Computed values

- Y4SnTe3(001) surface (space group I4/mmm, no. 139), top layer Y, then 2 Te: r2SCAN+rVV10 electron work function 2.94 eV
- CsAgO (space group I4/mmm, no. 139), F_O defect: HSE charge-state transition level (0/+) referenced to the VBM 1.92 eV, charge-state transition level (0/+) under the CBM 0.83 eV, charge-state transition level (−/0) referenced to the VBM 2.02 eV, charge-state transition level (−/0) under the CBM 0.72 eV
- Tb2Ni2Sn (space group P4/mbm), (110) surface, ending in half a plane of Sn over Tb: r²SCAN half the trace of the surface stress tensor (tensile positive) 1.0 N/m
- Sc4MgGa5 (space group P4/mmm, no. 123), V_Ga^{×} defect, 2h position, fractional coordinates 0.5, 0.5, 0.1, under gallium-rich conditions: r²SCAN energy of formation 0.84 eV
- RbV3O8(010) surface (space group P21/m, no. 11), top layer O (out of VO), then V (out of VO), O, O, RbVO2, O, O and VO: r²SCAN half the trace of the surface stress tensor (tensile positive) -0.4 N/m
- K2Mn3S4(001) surface (space group P2/c, no. 13), top layer half a plane of KMn, then S: r²SCAN atom-projected moment m of the Mn atoms closest to the surface 4.19 μB
- Ca2Zr3O8 (space group C2/m, no. 12), O_i defect, at the chemical potential limit most favorable to the defect: r2SCAN with HSE06 band edges formation energy (E_F = E_g/2) 2.04 eV
- orthorhombic CaTiO3 (space group Pnma, no. 62), O_i defect: r2SCAN with HSE06 band edges (remark: By its imaginary polar vibration the perfect crystal would distort at 0 K, and these numbers are for the undistorted form) zero-phonon energy for hole capture at a centre of charge -2 2.15 eV, d_FC (hole capture, initial charge state -2) 1.18 eV, mean phonon energy ħω for hole capture at q = -2 48 meV, lower bound to the Huang-Rhys S factor for hole capture at a centre in charge state -2 24.5, classical barrier height E_b for nonradiative h⁺ capture at q = -2 0.20 eV, PL band maximum ħω_max for radiative capture of a VBM hole in charge state -2 0.98 eV
- TaRu3 (space group P-6m2), dilute Te solute: r²SCAN (remark: it replaces Ta) solution energy referenced to the solute chemical potential at saturation 0.29 eV, volume change of the host lattice 2.4 Å³ per solute atom
- Cs3CdCl5(110) surface (space group I4/mcm, no. 140), top layer half a plane of Cs2Cl2, then CsCl2, from the bulk band edges: r2SCAN+rVV10 ionisation energy 6.26 eV
- Ga3O3(PO4) (space group R3m, no. 160), Al_Ga defect: r2SCAN with HSE06 band edges ZPL of the conduction-band-to-defect transition (initial charge state +1) 4.34 eV, reorganisation energy λ for electron capture by a centre of charge +1 1.47 eV, average phonon energy ⟨ħω⟩ for electron trapping at a defect of charge +1 61 meV, lower bound on the HR factor for electron capture at charge +1 24.1, classical energy barrier to non-radiative electron capture by the defect in charge state +1 1.39 eV, peak photon energy emitted if electron capture by the +1 charge state is radiative 2.87 eV
- BaSn(AsO4)2 (space group C2/m), (11-2) surface, ending in O over O and O, from the bulk band edges: r²SCAN ionisation energy 8.08 eV